Computed values

t-phase ZrO2 (space group P42/nmc) with 3.12 cation% Ca and 6.25 cation% Ta, zero stress, one Zr29Ta2CaO64 special quasirandom structure (SQS)
functional: GGA-PBEsol
remark: the same calculation in r2SCAN+rVV10 missed its lab check
energy relative to the polar Pca21 phase: 23.9 meV per formula unit

tetragonal (P42/nmc) ZrO2 with Co on 6.25% of the cation sites and compensating vacancies on 3.12% of the O sites, stress-free, one quasi-random Zr30Co2O62 cell
functional: GGA-PBEsol
remark: the same calculation in r2SCAN+rVV10 missed its lab check
energy relative to the polar Pca21 phase: -14.7 meV per formula unit